First-principles data

decomposition of adsorbed Al(CH3CH(CH2)CH3)3Cl to adsorbed Al(CH3CH(CH2)CH3)2Cl and adsorbed CH3CH(CH2)CH3 on Al3Sc(111) terminated by both Al and Sc
functional: rev-vdW-DF2
length of the breaking Al-C bond in the transition state: 3.17 Å
modulus of the imaginary harmonic frequency of the transition structure on a rigid slab: 45 cm⁻¹
net adsorbate charge at the transition state from Bader analysis: -0.96 e
ΔZPE‡ (forward): 0.01 eV

the reaction Al(CH3)3* → Al(CH3)2* + CH3* on Al/Ni-terminated NiAl(110) precovered with 7.5 CH3 per nm², 0.94 nm² cell
functional: rev-vdW-DF2
remark: the barrier may be too high, as the path starts above the reactants' lowest state; the saddle has no imaginary mode on a rigid slab
length of the breaking Al-C bond in the transition state: 2.19 Å
net adsorbate charge at the transition state from Bader analysis: -0.18 e
ΔZPE‡ (forward): 0.05 eV